{"compound": "HfV2Ga4", "space_group": "I4/mmm", "system": "(101) surface, 16.0 Å film", "method": "HSE", "mean density of states in a window of roughly ±0.2 eV centred on EF [states/eV per atom]": 0.343}
{"compound": "NbPtAu (010)", "space_group": "Cmcm, #63", "system": "14.9 Å film", "method": "r²SCAN", "mean density of states in a window of roughly ±0.2 eV centred on EF [states/eV per atom]": 0.627}
{"compound": "CsCl-type HfRu", "method": "rev-vdW-DF2", "mean density of states in a window of roughly ±0.2 eV centred on EF [states/eV per atom]": 0.242, "Fermi velocity averaged over the Fermi surface [10⁵ m/s]": 6.909}
{"compound": "ScPt₅Zn₄ (110)", "space_group": "P4/mmm, #123", "system": "8.2 Å film", "method": "r²SCAN", "remark": "doubtful", "mean density of states in a window of roughly ±0.2 eV centred on EF [states/eV per atom]": 0.457}
{"compound": "RuCoCu₂ (110)", "space_group": "P4/mmm, #123", "system": "5.3 Å film", "method": "GGA-PBEsol", "mean density of states in a window of roughly ±0.2 eV centred on EF [states/eV per atom]": 1.364, "spin polarisation near the Fermi level [%]": -38.27, "largest single-site spin moment (m_max) [μB]": 1.823}
{"compound": "Y₅PdAl₄", "space_group": "P4/mmm, #123", "method": "vdW-DF2", "mean density of states in a window of roughly ±0.2 eV centred on EF [states/eV per atom]": 0.379}
{"compound": "LiMoOsAl (110)", "space_group": "F4̄3m, #216", "system": "10.6 Å film", "method": "MS-PBEl", "mean density of states in a window of roughly ±0.2 eV centred on EF [states/eV per atom]": 0.617}
{"compound": "Ti₃Se₂", "space_group": "I4/mmm, #139", "system": "atomically thin sheet, 2 layers", "method": "r²SCAN+D3(BJ)", "mean density of states in a window of roughly ±0.2 eV centred on EF [states/eV per atom]": 0.418}
{"compound": "Hf₂PtGa₂ (001)", "space_group": "C2/m, #12", "system": "8.6 Å film", "method": "optB88-vdW", "mean density of states in a window of roughly ±0.2 eV centred on EF [states/eV per atom]": 0.684}
{"compound": "NbCoP (010)", "space_group": "Pnma, #62", "system": "5.4 Å film", "method": "HSE", "mean density of states in a window of roughly ±0.2 eV centred on EF [states/eV per atom]": 0.448}
{"compound": "Ti₃TaIn₂ (112̄0)", "space_group": "P3̄m1, #164", "system": "9.3 Å film", "method": "r²SCAN", "mean density of states in a window of roughly ±0.2 eV centred on EF [states/eV per atom]": 1.080}
{"compound": "Ge₃Se₄ (110)", "space_group": "C2/m, #12", "system": "3.6 Å film", "method": "DFT-LDA", "remark": "doubtful", "mean density of states in a window of roughly ±0.2 eV centred on EF [states/eV per atom]": 0.453}
{"compound": "BaAuGe", "system": "(112̄0) thin film, about 9 Å thick (on the ordered crystal's own axes), with Ca for the outermost Ba", "method": "TM", "mean density of states in a window of roughly ±0.2 eV centred on EF [states/eV per atom]": 0.833}
{"compound": "MgZr₄Zn", "space_group": "P4/mmm, #123", "method": "DFT-LDA", "mean density of states in a window of roughly ±0.2 eV centred on EF [states/eV per atom]": 1.020}
{"compound": "RhAl₈ (101)", "space_group": "I4/mmm, #139", "system": "10.7 Å film", "method": "GGA-PBEsol", "mean density of states in a window of roughly ±0.2 eV centred on EF [states/eV per atom]": 0.403}
{"compound": "Ti₆Bi₂N", "system": "(0001) thin film, about 14 Å thick (on the ordered crystal's own axes)", "method": "HSE", "mean density of states in a window of roughly ±0.2 eV centred on EF [states/eV per atom]": 0.768}